{"formula": "ordered MnRhCoAl0.5Ga0.5", "sg": "P-4m2", "case": "superlattice, 1/1 stacking", "xc": "SOGGA", "DOS near E_F (about ±0.4 eV) [states/eV per atom]": 0.596, "spin polarization ratio near the Fermi energy [%]": 70.32, "largest on-site spin moment [Bohr magnetons]": 3.047}
{"formula": "InTi3", "sg": "Pmmn", "xc": "DFT-r2SCAN", "DOS near E_F (about ±0.4 eV) [states/eV per atom]": 0.977}